* Zn4S3Te in Cm, at 4 GPa: PBEsol (remark: doubtful) reciprocal of the direction-averaged inverse hole effective mass 0.340 m0
* ordered In$_{0.25}$Al$_{0.75}$N in No. 156, external pressure of 2 GPa: PBEsol reciprocal of the direction-averaged inverse hole effective mass 0.715 m0
* CsRbAg$_{4}$I$_{6}$ in No. 38, uniaxially strained by -1.2% along [010]: PBEsol reciprocal of the direction-averaged inverse hole effective mass 0.665 m0, strain energy per atom 0.188 meV atom⁻¹, axial stress under uniaxial loading (tensile positive) -0.128 GPa
* Y$_{2}$ScIn$_{3}$N$_{6}$ in No. 5, +2.4% strain along [001], no Poisson relaxation: r2SCAN (remark: doubtful) reciprocal of the direction-averaged inverse hole effective mass 0.582 m0
* BaMoS$_{4}$ in No. 88: PBEsol reciprocal of the direction-averaged inverse hole effective mass 1.077 m0
* NaH$_{6}$SO$_{6}$F in No. 146: PBE reciprocal of the direction-averaged inverse hole effective mass 4.828 m0
* ordered Zr$_{0.5}$Ti$_{0.5}$O$_{2}$ in No. 31, +6.75% [100]/[010] shear strain: PBEsol (remark: doubtful) reciprocal of the direction-averaged inverse hole effective mass 4.661 m0
* Ca2BiTaO6 in I4/m: r2SCAN reciprocal of the direction-averaged inverse hole effective mass 0.490 m0
* WMoS2Se2 in P-6m2: PBEsol reciprocal of the direction-averaged inverse hole effective mass 0.746 m0
* titanium orthosilicate in No. 216: rSCAN (remark: doubtful) reciprocal of the direction-averaged inverse hole effective mass 1.657 m0
* ordered AlAs$_{0.25}$P$_{0.75}$ in No. 215: PBE reciprocal of the direction-averaged inverse hole effective mass 0.312 m0, G$_{VRH}$ 46.26 GPa, VRH-averaged elastic modulus E 115.9 GPa, elastic tensor component C$_{11}$ 120.4 GPa, elastic tensor component C$_{12}$ 56.91 GPa
* CdI2-type hafnium disulphide: LDA reciprocal of the direction-averaged inverse hole effective mass 0.618 m0